Simulation summary

DFT-PBEsol predicts that a (110)-oriented film of Sc₂PtSn (about 9 Å thick (on the ordered crystal's own axes), with Hf for the outermost Sc) has a work function of 4.05 eV. DFT-HSE06 gives a neutral Te-on-Pb antisite (next to 1 S, 3 Se and 2 Te) in Pb4SSe2Te (space group P2/m) (32-atom cell, from the pure elements) (remark: doubtful: it includes the strain energy of another functional's geometry) a defect formation energy of 1.76 eV. DFT-PBEsol predicts that the (100) surface of MoCr₃Rh₄ (space group I4/mmm, tetragonal) (5.6 Å film) (remark: not the ground state; doubtful) has a work function of 4.72 eV. HISS predicts that the (001) surface of NiBiSe (space group P2₁3, cubic) (6.1 Å film) has an electron affinity of 4.47 eV. MS-PBEl predicts that a barium substitutional on lanthanum (Ba_La) (6-fold site) in La₃RuTe₂ (space group I4/mmm, tetragonal) (1 in 15) (remark: doubtful: it includes the strain energy of another functional's geometry) has a substitution energy of 0.67 eV. DFT-PBEsol gives the (110) surface of Co₂AlSi (space group P4/mmm, tetragonal) (15.2 Å film) a density of states within about 0.2 eV of the Fermi level of 0.567 states/eV per atom. DFT-r2SCAN predicts that a rubidium substitutional on strontium (Rb_Sr) (6-fold site) in Sr₂MoO₅ (space group C2/m, monoclinic) (1 in 8) has a substitution energy of 4.33 eV. DFT (LDA) gives the (112̄0) surface of V₃Mo₂ (space group R3̄m, rhombohedral) (6.3 Å film) (remark: doubtful: it includes the strain energy of another functional's geometry) a surface energy of 3.34 J/m2. rVV10 gives a rhenium substitutional on bismuth (Re_Bi) in alpha-bismuth selenide (1 in 14) (remark: doubtful: the moment doesn't fit the electron count, so bands are partly filled on this k-mesh) a calculated gap between filled and empty levels of 0.000 eV. DFT-PBEsol gives Ba₂MnAs₂O₈ (space group P1̄, triclinic) a largest spin moment on one atom of 4.140 μB. DFT-r2SCAN predicts that TaNb₃Ir₅ (space group Imm2, orthorhombic) has a density of 16.54 g/cm³, a mean distance to the nearest neighbour of 2.691 Å, a mean distance from Ta to its 12 nearest neighbours of 2.862 Å and a mean distance from Nb to its 12 nearest neighbours of 2.871 Å. DFT (LDA) predicts that a neutral vacant gallium site (Va_Ga) (site 1 of 3) in Y₂ZnGa₃ (space group P3m1, trigonal) (24-atom cell) has a density of states within about 0.4 eV of the Fermi level of 0.513 states/eV per atom. DFT-PBEsol gives BaLa₂Co (space group R3m, rhombohedral) a density of states within about 0.4 eV of the Fermi level of 1.036 states/eV per atom. DFT-PBEsol gives a (110) film of MoMnAs (about 8 Å thick (on the ordered crystal's own axes), with Fe for the outermost Mn) a density of states within about 0.2 eV of the Fermi level of 0.530 states/eV per atom. DFT-r2SCAN gives a cadmium substitutional on indium (Cd_In) in Ag₃In (space group C2/m, monoclinic) (1 in 8) a substitution energy of -0.05 eV. DFT-HSE06 predicts that the (112̄0) surface of CaTlSbCl₆ (space group P312, trigonal) (14.0 Å film) has an electron affinity of 3.16 eV. DFT-r2SCAN gives Li₄Ba₂SrCaP₄ (space group C2/m, monoclinic) an elastic Debye temperature of 368.7 K. rVV10 predicts that KSnFI₂ (space group P2₁/m, monoclinic) has a calculated smallest direct gap of 2.423 eV. HSE12 predicts that a (001)-oriented film of CsLiPbSe₂ (about 10 Å thick (on the ordered crystal's own axes)) has a calculated band gap of 2.39 eV. SOGGA predicts that a neutral Si vacancy (next to 1 Si and 3 Sn) in Sn5Ge3Si4 (space group P1) (24-atom cell, from the pure elements) (remark: doubtful: it includes the strain energy of another functional's geometry) has a defect formation energy of 1.31 eV. PBEsol+D3 predicts that a silicon substitutional on phosphorus (Si_P) (site 1 of 5) in Ga₅AlP₅As (space group P3m1, trigonal) (1 in 15) (remark: doubtful: it includes the strain energy of another functional's geometry) has a substitution energy of 1.64 eV. HSE12 gives the (110) surface of Hf2FeCu (space group P4/mmm) (4.4 Å film) a net moment of 0.12 μB/atom. PET-OMat-S (machine-learned potential) predicts that neutral interstitial boron (Bᵢ) in TaWSi₄ (space group C2/m, monoclinic) (36-atom cell, from the pure elements) has a defect formation energy of 0.92 eV. r2SCAN+D3(BJ) predicts that InSbO3 (space group R-3) has a volume of 16.6 Å³/atom.